Computed values

Within r²SCAN with semicore states, an In atom (bonded to 6 O at 2.11 to 2.22 Å) in a-InGaZnO4 (cooling rate 270 K/ps) (pristine, quenched model 4) (remark: such values missed their lab check, which had only other elements; a learned potential made the glass) is found to have a quadrupole coupling C_Q of ¹¹⁵In of 192 MHz.